Within r2SCAN, Fe6CoGe (iron cobalt germanide) (R-3m, No. 166) is found to have a μ_Co of 2.04 μ_B and a μ_Ge of -0.07 μ_B.

Within r2SCAN, ScSnH (P-6m2) is found to have a (ρλ)_max (worst transport axis) of 65.7 ×10⁻¹⁶ Ω m².

Within r2SCAN, tungstia (WO3) (P-42_1m, No. 113) is found to have a computed bandgap of 2.46 eV. As measured, WO3 (P21/c) has a band gap of 2.6 eV.

BaPdSn2Ge (barium palladium tin germanide) (I4mm, No. 107) was studied in r2SCAN, where its unscreened Drude ħω_p equals 4.26 eV, its smallest principal Drude plasma energy ħω_p equals 3.60 eV, its position of the lowest plasmon resonance equals 12.08 eV, its fraction of incident sunlight absorbed by an opaque specimen equals 41 %, its fraction of daylight transmitted by a 10-nm-thick film equals 19 % and its width of the energy range where the principal components of Re ε differ in sign equals 0.00 eV.

Na2Sc2RhO6 (sodium scandium rhodium oxide) (C2/m, No. 12) was studied in r2SCAN, where its formation energy per atom equals -2.46 eV atom⁻¹.

Within r2SCAN, LaRuPO (P4/nmm) is found to have an average Bader volume of La of 19.4 Å³, an average Bader volume of Ru of 17.2 Å³, an average Bader volume of P of 19.8 Å³ and an average Bader volume of O of 13.3 Å³.

Within r2SCAN+U, CsAgPuCl5 (cesium silver plutonium chloride) (C2/c, No. 15) is found to have an average volume per atom of 34.5 Å³/atom.

BaSr7Mn3Ti5O24 (Cm) was studied in r2SCAN+U, where its EFG tensor eigenvalue V_zz for Ba equals 0.45 ×10²¹ V/m², its EFG asymmetry parameter η at the Ba site equals 0.87, its magnitude of e²qQ/h at the Ba site equals 2.58 MHz and its highest-frequency Ba NQR line equals 1.44 MHz.

calcium chromate(VI) (CaCrO4) (Cmcm, No. 63) was studied in r2SCAN shifted to the HSE06 gap, where its n (E ∥ a, λ = 589 nm) equals 2.10, its n_b(589 nm) equals 2.20 and its index of refraction for c-polarized light (589 nm) equals 2.09.

Within HSE06, C26H34Cl2N6O4 (P-1, No. 2) is found to have a computed bandgap of 4.00 eV.

Within r2SCAN, La2Pt3Si5 (lanthanum platinum silicide) (Ibam, No. 72) is found to have a ratio of absorption cross-section to particle volume for a small sphere suspended in water at wavelengths of 400 to 700 nm of 13 μm²/μm³ and a ratio of absorption cross-section to particle volume for a small sphere suspended in water at wavelengths of 700 to 1350 nm of 6.1 μm²/μm³.

Within HSE06, Ba2CoTeO6 (Fm-3m, No. 225) is found to have a computed direct band gap of 3.02 eV and a computed E_g^SOC of 2.92 eV.

Within HSE06, Na5At4Cl (I4/mmm, No. 139) is found to have a computed bandgap of 3.55 eV.

Cs2LiLaI6 (P-3m1) was studied in HSE06, where its computed bandgap equals 3.92 eV.

Within r2SCAN+U, Mn3O4(OH)2 (C2/m) is found to have a shortest O–H distance of 0.99 Å and a shortest Mn–O distance of 1.89 Å.

Within r2SCAN, Ca2Al3Si (calcium aluminum silicide) (R-3m, No. 166) is found to have an EFG tensor eigenvalue V_zz for Ca of -0.82 ×10²¹ V/m², an EFG asymmetry parameter η at the Ca site of 0.00, a magnitude of e²qQ/h at the Ca site of 0.807 MHz, a highest-frequency Ca NQR line of 0.173 MHz, an EFG tensor eigenvalue V_zz for Al of 1.64 ×10²¹ V/m² and an EFG asymmetry parameter η at the Al site of 0.49.

HfZr3As4 (hafnium zirconium arsenide) (P3m1, No. 156) was studied in r2SCAN, where its interband contribution to ε_2 at 0.5 eV equals 49, its interband contribution to ε_2 at 0.75 eV equals 40, its interband contribution to ε_2 at 1 eV equals 34, its interband contribution to ε_2 at 1.25 eV equals 32, its interband contribution to ε_2 at 1.5 eV equals 27 and its interband contribution to ε_2 at 2 eV equals 16.

intermetallic La4Co2Ni5 (P2/m, No. 10) was studied in r2SCAN, where its first-neighbor distance r(Co–Co) equals 2.21 Å, its shortest Co–Ni distance equals 2.43 Å, its first-neighbor distance r(Ni–Ni) equals 2.46 Å and its shortest La–Ni distance equals 2.81 Å.

AuInSe2 (gold indium selenide) (P-1, No. 2) was studied in r2SCAN+rVV10 shifted to the HSE06 gap, where its principal index of refraction at λ = 589 nm with vibration direction 42° from c equals 3.10, its RI at 589 nm (vibration direction 20° from a) equals 3.30 and its RI at 589 nm (vibration direction 32° from b) equals 3.47.

Within r2SCAN, TiRh5In4 (P4/mmm) is found to have a shortest Ti–Rh distance of 2.64 Å and a shortest Rh–In distance of 2.77 Å.

Within r2SCAN, Rb2K3PuO6 (rubidium potassium plutonium oxide) (C2/m, No. 12) is found to have a formation energy per atom of -2.08 eV atom⁻¹.

Rb2NbI5Cl (I4mm, No. 107) was studied in r2SCAN+rVV10, where its m* of holes parallel to the (001) plane equals 7.6 m₀.

Within HSE06, RbLiTeI6 (P312, No. 149) is found to have a computed direct band gap of 2.54 eV, a computed E_g^SOC of 2.05 eV and a computed minimum direct band gap with spin-orbit coupling of 2.07 eV.

intermetallic MgMnIr2 (P4/mmm, No. 123) was studied in r2SCAN, where its density of electronic states at ε_F equals 0.60 per eV per atom.

bismuth disulfide (BiS2) (C2/m, No. 12) was studied in r2SCAN+rVV10, where its bismuth 6s occupation number per atom equals 1.9, its barycentre of the filled part of the Bi 6s band referenced to the valence band edge E_v equals -9.89 eV, its bismuth 6p occupation number per atom equals 2.2, its sulfur 3p occupation number per atom equals 4.5 and its barycentre of the filled part of the S 3p band referenced to the valence band edge E_v equals -2.43 eV.

Within r2SCAN+rVV10, intermetallic Ba2CuZn (P6_3/mmc, No. 194) is found to have an average Bader volume of Ba of 46.2 Å³, an average Bader volume of Cu of 25.7 Å³ and an average Bader volume of Zn of 26.9 Å³.

cubic spinel zinc orthogermanate (Fd-3m, No. 227) was studied in r2SCAN, where its stiffness matrix element C11 equals 267 GPa, its stiffness matrix element C12 equals 158 GPa and its stiffness matrix element C44 equals 92.7 GPa.

Within r2SCAN+rVV10, GeAsP (C2, No. 5) is found to have a barycentre of the filled part of the As 4p band referenced to the valence band edge E_v of -2.84 eV, a phosphorus 3p occupation number per atom of 3.5 and a barycentre of the filled part of the P 3p band referenced to the valence band edge E_v of -2.90 eV.

Within r2SCAN, LiBa3Os2O9 (P63/mmc) is found to have a stiffness matrix element C11 of 142 GPa, a stiffness matrix element C12 of 81.1 GPa, a stiffness matrix element C13 of 51.0 GPa, a stiffness matrix element C33 of 194 GPa and a stiffness matrix element C44 of 33.3 GPa.

Y8GeAs3Te4 (R-3m, No. 166) was studied in r2SCAN+rVV10, where its N(E_F) including spin-orbit coupling equals 0.34 per eV per atom.

Within r2SCAN+U, NiAsO3 (P1) is found to have an oxygen 2p occupation number per atom of 5.0 and a barycentre of the filled part of the O 2p band referenced to the valence band edge E_v of -3.53 eV.

Within r2SCAN, Sr2Pt4Sn3Ge (strontium platinum tin germanide) (P-4m2, No. 115) is found to have a density of electronic states at ε_F of 0.43 per eV per atom.